{"compound": "rock-salt BaSe", "space_group": "Fm-3m", "method": "DFT-r2SCAN", "formation energy [eV per atom]": -2.39, "lab value": "formation enthalpy = -89 kcal/mol (298.15 K)"}
{"compound": "Cs2Pt5GaP2", "space_group": "P4/mmm", "method": "r2SCAN+rVV10", "volume [Å³ per atom]": 25.1}
{"compound": "B-doped diamond (C) with a dopant concentration of 10^19.6 cm⁻³, annealed at 600 °C after growth at 1700 °C and a hydrogen pressure of 10^−1 bar", "method": "HSE (25% exact exchange, 33% in cubic BN)", "remark": "hydrogen from H2 or its compound with the anion, whichever gives it the lower chemical potential", "acceptor level [eV]": 0.318}
{"compound": "CaCeBi2O6", "space_group": "Cm", "method": "DFT-r2SCAN", "formation energy [eV per atom]": -2.37}